## single CuInP2S6-type layer of CuAlP2S6, antipolar form, alternate rows of cells reversed, at the polar phase's lattice
r2SCAN+rVV10 results
remark: not checked against measurements
energy relative to the polar phase: -84.1 meV per 10-atom cell

## single CuInP2S6-type layer of CuSbP2Se6, antipolar form, alternate rows of cells reversed, at the polar phase's lattice
r2SCAN results
remark: not checked against measurements
energy relative to the polar phase: 0.4 meV per 10-atom cell